DFT results

When a surface Hf atom (bonded to 6 O, and to O of the adsorbate; 1.1 Å below the adsorbate-free surface's top heavy atom) beside intact adsorbed H2O2 on hydroxylated m-HfO2(001) slab with 7.6 bridge-bonded OH per nm² of surface (at a coverage of 0.95/nm²) is calculated with r2SCAN on r2SCAN+rVV10 geometries, the Bader charge of Hf (ground state) is 2.63 e and the Bader charge of Hf (with the core hole, counting its charge) is 2.78 e.